DFT results

| crystal | symmetry | case | method | result |
|---|---|---|---|---|
| CsAlW₂O₈ | P-3m1, trigonal | - | r2SCAN | bulk modulus B0 36 GPa |
| SrV11As8O35 | P4 | - | r2SCAN+U | G-modulus 19 GPa; modulus of elasticity 46 GPa |
| Ag₂TiNbSe₄ | Cm, monoclinic | - | r2SCAN+rVV10 | E_f -0.8 eV/atom |
| GaTi2Sn8TaO16 | C222 | - | r2SCAN+U | E_f -2.1 eV/atom |
| Mg₃TeSe₂ | Immm, orthorhombic | - | HSE06 | calculated direct gap Eg^dir 1.56 eV; calculated electronic band gap Eg with SOC included 1.54 eV |
| TaIr₇ | P4/mmm, tetragonal | - | r2SCAN | V/N 15 Å³ per atom |
| MgIr2Si | Fm-3m | - | BEEF-vdW | V/N 14 Å³ per atom |
| Hf₂Zr₂C₃Bi₂ | P-3m1, trigonal | (0001) slab | PBEsol | γ_surf 0.1 J/m^2 |